Simulation summary

We ran MACE-MPA-0 (machine-learned potential) on Ce2ZnNiN (P4/mmm) and found that its bulk modulus B is 87 GPa.
We ran hybrid DFT (HSE06) on monoclinic MgIn2Se2Te2 (C2) and found that its bulk modulus B is 26 GPa.
We ran PET-OMAD-S (machine-learned potential) on cubic ordered LiCd0.5Mg0.5 (F-43m) and found that its bulk modulus B is 32 GPa.
When tetragonal Au3Pd (I4/mmm) is calculated with EAM (force field), the bulk modulus B is 173 GPa.
When monoclinic Al5Te6 (C2/m) is calculated with DFT (r2SCAN), the bulk modulus B is 51 GPa.
When tetragonal Ag2CuAl (P4/mmm) is calculated with EAM (force field), the bulk modulus B is 123 GPa.
We ran SevenNet-0 (machine-learned potential) on tetragonal ZrGa3 (I4/mmm) and found that its bulk modulus B is 90 GPa.
When hcp Fe is calculated with SevenNet-0 (machine-learned potential), the bulk modulus B is 172 GPa. As measured, Fe (Im-3m) has a bulk modulus of 173 GPa (single crystal, from single-crystal elastic constants).
We ran PBEsol+U+D3(BJ) on tetragonal YSc2ZnN (P4/mmm) and found that its bulk modulus B is 110 GPa.
When orthorhombic ordered Cs2AuP0.5As0.5 (Amm2) is calculated with hybrid DFT (HSE06), the bulk modulus B is 17 GPa.
When tetragonal HfMn2P2 (I4/mmm) is calculated with HSEsol, the bulk modulus B is 246 GPa.
When Li4PtO4 (I4/m) is calculated with hybrid DFT (HSE06) (remark: doubtful: it relaxed to a cell whose proportions differ from the given one's by over 8%), the bulk modulus B is 68 GPa.